{"formula": "GeCO₄", "sg": "P4/nbm", "xc": "PBE", "remark": "doubtful: the average over energy may be far from the value at the Fermi level itself, and can even change the other way", "electronic density of states near the Fermi level (within about 0.4 eV) [states/eV per atom]": 0.425}
{"formula": "Ta₂NbN₃", "sg": "Imm2", "case": "(001) biaxial strain, ε∥ = +2.4%, ε⊥ = 0", "xc": "PBE", "electronic density of states near the Fermi level (within about 0.4 eV) [states/eV per atom]": 0.136}
{"formula": "Ba₂FeNbO₆", "sg": "P4/mmm", "case": "ordered, space group P4/mmm, 67% unlike pairs", "xc": "PBEsol", "electronic density of states near the Fermi level (within about 0.4 eV) [states/eV per atom]": 0.215, "spin polarization near EF [%]": -47.07, "largest atomic spin magnetic moment [Bohr magnetons]": 3.549, "energy measured from that of the P4/mmm ordering with an unlike-pair fraction of 33% [meV/atom]": 0.150}
{"formula": "TiTa₃Co₈", "sg": "P-4m2", "xc": "PBEsol", "electronic density of states near the Fermi level (within about 0.4 eV) [states/eV per atom]": 1.398, "spin polarization near EF [%]": -10.46, "largest atomic spin magnetic moment [Bohr magnetons]": 0.322}
{"formula": "CaCdZn₁₀", "sg": "P6/mmm", "case": "+3.6% [11-20] uniaxial strain", "xc": "PBE", "electronic density of states near the Fermi level (within about 0.4 eV) [states/eV per atom]": 0.353, "σ (uniaxial, tension positive) [GPa]": 0.353}
{"formula": "ordered Y₅Ge₁.₅Si₁.₅", "sg": "P-62m", "case": "-0.75% [0001] uniaxial strain", "xc": "PBEsol", "remark": "doubtful: the average over energy may be far from the value at the Fermi level itself, and can even change the other way", "electronic density of states near the Fermi level (within about 0.4 eV) [states/eV per atom]": 0.664}
{"formula": "PdS₂", "sg": "Pbca", "xc": "optB88-vdW", "electronic density of states near the Fermi level (within about 0.4 eV) [states/eV per atom]": 0.208}
{"formula": "tetragonal Mo5Si3", "sg": "I4/mcm", "xc": "r2SCAN", "electronic density of states near the Fermi level (within about 0.4 eV) [states/eV per atom]": 0.595}